HfTiCu (space group P4/nmm, No. 129), -1.5% (110) biaxial strain / PET-MAD-S 1.6 (machine-learned potential) / volume per atom: 16.5 Å³ per atom
HfIr2NiGe2 (space group P-4m2, No. 115) / MACE-MPA-0 (machine-learned potential) (remark: without LO-TO splitting) / maximum zone-center phonon frequency (no LO-TO splitting): 182 cm-1
Co4N (space group Pm-3m, No. 221), +2.25% (001) biaxial strain / AM05 / volume per atom: 10.1 Å³ per atom
Ruddlesden-Popper Ba2ZrO4, shear strain of +1.5% between the [001] and [100] directions / DD-RSH-CAM / calculated smallest direct gap: 6.074 eV